Computed values

When the Mg + Ni system (two neutral atoms in free space) (lowest electronic state found, relative to the separate atoms) is calculated with scalar-relativistic CCSD(T) (remark: not checked against measurements), the interaction energy (1.8 Å apart) is 1.179 eV, the interaction energy (2 Å apart) is -0.027 eV and the interaction energy (2.2 Å apart) is -0.577 eV.
When the Zr + In system (two neutral atoms in free space) (lowest electronic state found, relative to the separate atoms) is calculated with scalar-relativistic Hartree-Fock (remark: not checked against measurements), the interaction energy (0.3 Å apart) is 11480.2 eV, the interaction energy (0.35 Å apart) is 7899.7 eV, the interaction energy (0.4 Å apart) is 5457.1 eV, the interaction energy (0.45 Å apart) is 3873.4 eV, the interaction energy (0.5 Å apart) is 2847.1 eV and the interaction energy (0.6 Å apart) is 1645.5 eV.
When the Cl + Br system (two neutral atoms in free space) (lowest electronic state found, relative to the separate atoms) is calculated with scalar-relativistic Hartree-Fock (remark: not checked against measurements), the interaction energy (1.1 Å apart) is 75.92 eV, the interaction energy (1.2 Å apart) is 48.69 eV, the interaction energy (1.3 Å apart) is 30.59 eV, the interaction energy (1.4 Å apart) is 18.73 eV, the interaction energy (1.5 Å apart) is 11.03 eV and the interaction energy (1.6 Å apart) is 6.088 eV.
When an isolated pair of neutral Mg and Cs atoms (lowest electronic state found, relative to the separate atoms) is calculated with scalar-relativistic ωB97M-V (remark: not checked against measurements), the interaction energy (0.2 Å apart) is 11412.1 eV, the interaction energy (0.25 Å apart) is 7046.7 eV, the interaction energy (0.3 Å apart) is 4696.0 eV, the interaction energy (0.35 Å apart) is 3256.5 eV, the interaction energy (0.4 Å apart) is 2300.1 eV and the interaction energy (0.45 Å apart) is 1668.8 eV.
When the Ni + La system (two neutral atoms in free space) (lowest electronic state found, relative to the separate atoms) is calculated with scalar-relativistic LDA (remark: not checked against measurements), the interaction energy (0.7 Å apart) is 693.3 eV, the interaction energy (0.8 Å apart) is 403.8 eV, the interaction energy (0.9 Å apart) is 233.6 eV, the interaction energy (1 Å apart) is 135.6 eV, the interaction energy (1.1 Å apart) is 79.27 eV and the interaction energy (1.2 Å apart) is 46.05 eV.
We ran scalar-relativistic LDA on the Mn + Lu system (two neutral atoms in free space) (lowest electronic state found, relative to the separate atoms) (remark: not checked against measurements) and found that its interaction energy (1.3 Å apart) is 21.31 eV, its interaction energy (1.4 Å apart) is 11.38 eV, its interaction energy (1.5 Å apart) is 5.741 eV, its interaction energy (1.6 Å apart) is 2.208 eV, its interaction energy (1.8 Å apart) is -0.886 eV and its interaction energy (2 Å apart) is -1.814 eV.
When the Co + Cu system (two neutral atoms in free space) (lowest electronic state found, relative to the separate atoms) is calculated with scalar-relativistic ωB97M-V (remark: not checked against measurements), the interaction energy (2 Å apart) is -0.984 eV.
We ran scalar-relativistic ωB97M-V on the Cu + Br system (two neutral atoms in free space) (lowest electronic state found, relative to the separate atoms) (remark: not checked against measurements) and found that its interaction energy (0.6 Å apart) is 898.7 eV, its interaction energy (0.7 Å apart) is 525.6 eV, its interaction energy (0.8 Å apart) is 295.6 eV, its interaction energy (0.9 Å apart) is 169.6 eV, its interaction energy (1 Å apart) is 100.8 eV and its interaction energy (1.1 Å apart) is 61.27 eV.
When the N + Bi system (two neutral atoms in free space) (lowest electronic state found, relative to the separate atoms) is calculated with scalar-relativistic MP2 (remark: not checked against measurements), the interaction energy (0.7 Å apart) is 317.8 eV.
When the B + Ga system (two neutral atoms in free space) (lowest electronic state found, relative to the separate atoms) is calculated with scalar-relativistic r2SCAN (remark: not checked against measurements), the interaction energy (0.1 Å apart) is 10847.7 eV, the interaction energy (0.125 Å apart) is 7527.9 eV, the interaction energy (0.15 Å apart) is 5448.6 eV, the interaction energy (0.2 Å apart) is 3090.8 eV, the interaction energy (0.25 Å apart) is 1906.8 eV and the interaction energy (0.3 Å apart) is 1263.2 eV.
We ran scalar-relativistic CCSD(T) on an isolated pair of neutral Tc and In atoms (lowest electronic state found, relative to the separate atoms) (remark: not checked against measurements) and found that its interaction energy (0.4 Å apart) is 5722.3 eV, its interaction energy (0.45 Å apart) is 4093.2 eV, its interaction energy (0.5 Å apart) is 3033.0 eV, its interaction energy (0.6 Å apart) is 1739.5 eV, its interaction energy (0.7 Å apart) is 1008.0 eV and its interaction energy (0.8 Å apart) is 589.7 eV.
When the Sc + In system (two neutral atoms in free space) (lowest electronic state found, relative to the separate atoms) is calculated with scalar-relativistic Hartree-Fock (remark: not checked against measurements), the interaction energy (2.2 Å apart) is 2.216 eV, the interaction energy (2.4 Å apart) is 0.955 eV and the interaction energy (2.6 Å apart) is 0.316 eV.
When the S + Re system (two neutral atoms in free space) (lowest electronic state found, relative to the separate atoms) is calculated with scalar-relativistic MP2 (remark: not checked against measurements), the interaction energy (0.9 Å apart) is 200.8 eV.
When the Ir + Au system (two neutral atoms in free space) (lowest electronic state found, relative to the separate atoms) is calculated with scalar-relativistic Hartree-Fock (remark: not checked against measurements; lacks spin-orbit coupling, which matters here), the interaction energy (2 Å apart) is 3.876 eV, the interaction energy (2.2 Å apart) is 1.019 eV and the interaction energy (2.4 Å apart) is -0.147 eV.
When the C + P system (two neutral atoms in free space) (lowest electronic state found, relative to the separate atoms) is calculated with scalar-relativistic MP2 (remark: not checked against measurements), the interaction energy (1.3 Å apart) is -2.446 eV and the interaction energy (1.4 Å apart) is -4.096 eV.
We ran scalar-relativistic LDA on an isolated pair of neutral Ru and W atoms (lowest electronic state found, relative to the separate atoms) (remark: not checked against measurements; lacks spin-orbit coupling, which matters here) and found that its interaction energy (1.8 Å apart) is -5.667 eV and its interaction energy (2 Å apart) is -6.914 eV.
When the Li + Y system (two neutral atoms in free space) (lowest electronic state found, relative to the separate atoms) is calculated with scalar-relativistic CCSD(T) (remark: not checked against measurements; less sure, as one determinant describes the pair poorly), the interaction energy (1.3 Å apart) is 10.26 eV, the interaction energy (1.4 Å apart) is 7.083 eV, the interaction energy (1.5 Å apart) is 4.982 eV and the interaction energy (1.6 Å apart) is 3.571 eV.
When an isolated pair of neutral La and Bi atoms (lowest electronic state found, relative to the separate atoms) is calculated with scalar-relativistic MP2 (remark: not checked against measurements; lacks spin-orbit coupling, which matters here), the interaction energy (2 Å apart) is 8.041 eV, the interaction energy (2.2 Å apart) is 2.070 eV, the interaction energy (2.4 Å apart) is -1.155 eV and the interaction energy (2.6 Å apart) is -2.521 eV.
When the Ti + Br system (two neutral atoms in free space) (lowest electronic state found, relative to the separate atoms) is calculated with scalar-relativistic PBE0 (remark: not checked against measurements), the interaction energy (0.6 Å apart) is 744.5 eV, the interaction energy (0.7 Å apart) is 458.0 eV, the interaction energy (0.8 Å apart) is 292.3 eV, the interaction energy (0.9 Å apart) is 187.4 eV, the interaction energy (1 Å apart) is 120.3 eV and the interaction energy (1.1 Å apart) is 78.16 eV.
We ran scalar-relativistic CCSD(T) on the K + Ag system (two neutral atoms in free space) (lowest electronic state found, relative to the separate atoms) (remark: not checked against measurements) and found that its interaction energy (2.2 Å apart) is -0.109 eV and its interaction energy (2.4 Å apart) is -0.935 eV.
We ran scalar-relativistic Hartree-Fock on the Al + Zn system (two neutral atoms in free space) (lowest electronic state found, relative to the separate atoms) (remark: not checked against measurements) and found that its interaction energy (0.2 Å apart) is 7449.6 eV, its interaction energy (0.25 Å apart) is 4718.8 eV, its interaction energy (0.3 Å apart) is 3083.5 eV, its interaction energy (0.35 Å apart) is 2093.4 eV, its interaction energy (0.4 Å apart) is 1460.4 eV and its interaction energy (0.45 Å apart) is 1046.3 eV.
We ran scalar-relativistic ωB97M-V on the Tc + Ir system (two neutral atoms in free space) (lowest electronic state found, relative to the separate atoms) (remark: not checked against measurements; lacks spin-orbit coupling, which matters here) and found that its interaction energy (1.1 Å apart) is 142.2 eV, its interaction energy (1.2 Å apart) is 84.88 eV, its interaction energy (1.3 Å apart) is 49.51 eV, its interaction energy (1.4 Å apart) is 27.87 eV, its interaction energy (1.5 Å apart) is 14.77 eV and its interaction energy (1.6 Å apart) is 6.981 eV.
We ran scalar-relativistic LDA on the Mg + Nb system (two neutral atoms in free space) (lowest electronic state found, relative to the separate atoms) (remark: not checked against measurements) and found that its interaction energy (1.1 Å apart) is 63.77 eV, its interaction energy (1.2 Å apart) is 42.44 eV, its interaction energy (1.3 Å apart) is 28.22 eV, its interaction energy (1.4 Å apart) is 18.94 eV, its interaction energy (1.5 Å apart) is 12.82 eV and its interaction energy (1.6 Å apart) is 8.880 eV.
When the As + Pd system (two neutral atoms in free space) (lowest electronic state found, relative to the separate atoms) is calculated with scalar-relativistic LDA (remark: not checked against measurements), the interaction energy (0.3 Å apart) is 9365.0 eV, the interaction energy (0.35 Å apart) is 6251.4 eV, the interaction energy (0.4 Å apart) is 4379.4 eV, the interaction energy (0.45 Å apart) is 3150.6 eV, the interaction energy (0.5 Å apart) is 2239.8 eV and the interaction energy (0.6 Å apart) is 1199.2 eV.